DySmNBrCl2 [C2/m, no. 12] by r2SCAN+rVV10 -> per-atom electron population of the occupied Sm(5d) states 1.6, centre of gravity of the occupied Sm 5d states with respect to the top of the valence band -2.57 eV, per-atom electron population of the occupied Dy(5d) states 1.6, centre of gravity of the occupied Dy 5d states with respect to the top of the valence band -2.87 eV, per-atom electron population of the occupied N(2p) states 4.1, centre of gravity of the occupied N 2p states with respect to the top of the valence band -1.09 eV
Zr3PTe3 [P21/m] by r2SCAN+rVV10 -> per-atom electron population of the occupied Te(5p) states 4.4, centre of gravity of the occupied Te 5p states with respect to the Fermi energy -3.20 eV
PtPdNiCr [I-4m2, no. 119] by r²SCAN -> per-atom electron population of the occupied Pt(5d) states 9.0, centre of gravity of the occupied Pt 5d states with respect to the Fermi energy -3.72 eV
dhcp Sm [P63/mmc] by r²SCAN -> per-atom electron population of the occupied Sm(5d) states 2.2, centre of gravity of the occupied Sm 5d states with respect to the Fermi energy -0.94 eV
Np2URb3Se6 [C2/m, no. 12] by r2SCAN+rVV10 -> per-atom electron population of the occupied Np(5f) states 4.2, centre of gravity of the occupied Np 5f states with respect to the top of the valence band -1.08 eV, per-atom electron population of the occupied Se(4p) states 4.7, centre of gravity of the occupied Se 4p states with respect to the top of the valence band -3.31 eV
C9H11N3O3S2 [P-1, no. 2] by r2SCAN+rVV10 -> per-atom electron population of the occupied N(2p) states 3.6, centre of gravity of the occupied N 2p states with respect to the top of the valence band -5.07 eV, per-atom electron population of the occupied S(3p) states 2.1, centre of gravity of the occupied S 3p states with respect to the top of the valence band -5.90 eV
AgAsSe2 [P4mm, no. 99] by r²SCAN -> per-atom electron population of the occupied Ag(4d) states 9.8, centre of gravity of the occupied Ag 4d states with respect to the Fermi energy -3.73 eV, per-atom electron population of the occupied As(4s) states 1.9, centre of gravity of the occupied As 4s states with respect to the Fermi energy -10.92 eV, per-atom electron population of the occupied As(4p) states 2.9, per-atom electron population of the occupied Se(4p) states 4.5
TlFr4SbCl12 [P4/mmm, no. 123] by r2SCAN+rVV10 -> per-atom electron population of the occupied Cl(3p) states 5.5, centre of gravity of the occupied Cl 3p states with respect to the top of the valence band -1.72 eV
Sn8Au2Pd3 [Cmmm, no. 65] by r²SCAN -> per-atom electron population of the occupied Pd(4d) states 9.4, centre of gravity of the occupied Pd 4d states with respect to the Fermi energy -3.46 eV, per-atom electron population of the occupied Au(5d) states 9.6, centre of gravity of the occupied Au 5d states with respect to the Fermi energy -5.24 eV, per-atom electron population of the occupied Sn(5s) states 1.6, centre of gravity of the occupied Sn 5s states with respect to the Fermi energy -7.08 eV
La10Si3Sb3 [P-62m] by r²SCAN -> per-atom electron population of the occupied La(5d) states 2.1, centre of gravity of the occupied La 5d states with respect to the Fermi energy -1.71 eV, per-atom electron population of the occupied La(4f) states 0.1, centre of gravity of the occupied La 4f states with respect to the Fermi energy -1.42 eV, per-atom electron population of the occupied Si(3p) states 3.0, centre of gravity of the occupied Si 3p states with respect to the Fermi energy -1.54 eV
MoWTe2Se2 [P-6m2, no. 187] by r2SCAN+rVV10 -> per-atom electron population of the occupied Te(5p) states 4.1, centre of gravity of the occupied Te 5p states with respect to the top of the valence band -3.30 eV, per-atom electron population of the occupied Se(4p) states 4.2, centre of gravity of the occupied Se 4p states with respect to the top of the valence band -3.83 eV
Cu2GeTe2S [Imm2, no. 44] by r²SCAN -> per-atom electron population of the occupied Cu(3d) states 9.7, centre of gravity of the occupied Cu 3d states with respect to the Fermi energy -2.55 eV, per-atom electron population of the occupied Ge(4s) states 1.5, centre of gravity of the occupied Ge 4s states with respect to the Fermi energy -9.02 eV, per-atom electron population of the occupied Ge(4p) states 2.2, per-atom electron population of the occupied Te(5s) states 1.8